Sn2Al6Mn in P-62m, hexagonal by LDA (VWN) → DOS near EF (about ±0.2 eV) 0.330 states/eV per atom, spin polarization around the Fermi energy -2.22 %, maximum site-projected spin moment 0.508 Bohr magnetons
CoFe3 in Immm, orthorhombic, (010) biaxial strain, ε = +3% by r²SCAN → lattice constant a 2.917 Å, lattice parameter b 3.930 Å, lattice constant c 8.329 Å, mass density 7.877 g cm⁻³, average distance from each atom to its closest neighbor 2.448 Å, shortest Fe–neighbor distance in the first coordination shell 2.447 Å